Computed values

Formula & Symmetry & Method & Remark & Mixing enthalpy with respect to C2/m ZrWSn$_2$S$_8$ and C2/m ZrWSn$_2$Se$_8$ [meV/atom] \\
\hline
Sn$_2$WZrSe$_4$S$_4$ & P$\bar{1}$, triclinic & AM05 & doubtful: it includes the strain energy of another functional's geometry & -2.440 \\